Ga₅AlAs₂Sb₄ (Pmm2), neutral As antisite on the Ga site (As_Ga) (site 1 of 5), 24-atom cell by WC → net spin moment of the cell 0.000 μB, largest spin moment on one atom 0.000 μB
ζ-V₂O₅ (C2/m), neutral H interstitial defect (Hᵢ), 42-atom cell by DFT (r2SCAN) → net spin moment of the cell 1 μB, largest spin moment on one atom 0.621 μB
ZnAl2O4 spinel (Fd-3m), Ru substituting for Al, 1 in 8 by DFT-PBEsol → net spin moment of the cell 1 μB, largest spin moment on one atom 0.677 μB
Bi₂Ge₃O₉ (P6₃/m), As replacing O (As_O) (next to 1 Ge), 1 in 18 by r2SCAN+D3(BJ)-ATM → net spin moment of the cell 1 μB, largest spin moment on one atom 0.386 μB